| Compound | Space group | Functional | Result |
|---|---|---|---|
| Ti₂Fe₃Sb₂ | R3m, no. 160 | r²SCAN+rVV10 | calculated density 8.21 g cm⁻³; formation energy with respect to competing phases 83 meV/atom; cohesion energy 4.56 eV/atom; DOS at the Fermi level 0.00 per eV per atom |
| AcNi2As2 | I4/mmm | BEEF-vdW | calculated density 8.64 g cm⁻³; DOS at the Fermi level 0.60 per eV per atom |
| Mg₆FeO₈ | Fm3̄m, no. 225 | r²SCAN+U | calculated density 3.76 g cm⁻³; formation energy with respect to competing phases 19 meV/atom |
| Na₃GeO₃ | R3̄, no. 148 | DFT-r2SCAN | calculated density 3.09 g cm⁻³; formation energy with respect to competing phases 40 meV/atom; cohesion energy 4.00 eV/atom |
| BaTm₂NiO₅ | Immm, no. 71 | r²SCAN+U | calculated density 8.58 g cm⁻³; formation energy with respect to competing phases 17 meV/atom |
| AcZn₂GeSi | I4mm, no. 107 | r²SCAN+rVV10 | calculated density 7.55 g cm⁻³; formation energy with respect to competing phases 33 meV/atom; cohesion energy 3.67 eV/atom; DOS at the Fermi level 0.37 per eV per atom |
| PbMn2O4 | Ama2 | r²SCAN+U+rVV10 | calculated density 7.33 g cm⁻³; formation energy with respect to competing phases 50 meV/atom |
| K6BeSi8 | Pa-3 | DFT-r2SCAN | calculated density 1.61 g cm⁻³; formation energy with respect to competing phases 58 meV/atom; cohesion energy 3.14 eV/atom |